Computed values

rev-vdW-DF2 predicts that O adatom on the Mo(321) surface with an initial C6H6 areal density of 1.2 nm⁻² (surface cell area 1.67 nm²) has a shortest O-Mo distance (adsorbate O, surface Mo) of 1.90 Å.